formula	space group	theory	remark	result
Mg8IrAu2	C2/m	r2SCAN meta-GGA	-	quadrupole coupling size (Au) 168 MHz; highest NQR line (Au) 88.3 MHz
C94Si6 glass (3.417 g/cc)	-	r2SCAN meta-GGA	a learned potential made the glass; this method missed its lab check	static dielectric constant 10.123